- aqueous cleavage of the Si-O bond of Si-OH at a corner of the cube Si8O12, whose other corners bear H (a cluster model of SiO2) by F⁻, 3 further explicit waters, etchant at 1 mol/L, associative path: ωB97M-V/C-PCM//B3LYP-D4 (remark: this method missed its lab check) maximum Gibbs energy rise from the reactants or any minimum to a later transition state at 25 °C 109.1 kJ mol⁻¹, common logarithm of the transition-state theory (TST) rate per bond per second in 1 molar etchant at 25 °C -6.3
- single Mg adatom at a type-A step edge (square microfacet) of Zn(0001): transition-state theory on PBEsol with r2SCAN+rVV10's prefactor (remark: the same calculation in r2SCAN+rVV10 missed its lab check on barriers; the prefactor is assumed, and may be tenfold off; only a scale, as the barrier is under 3 kT) k_ex,down per path (T = 25 °C) 2.2e+12 s⁻¹, k_ex,down per path (T = 100 °C) 2.4e+12 s⁻¹, k_ex,down per path (T = 250 °C) 2.6e+12 s⁻¹, k_ex,down per path (T = 400 °C) 2.7e+12 s⁻¹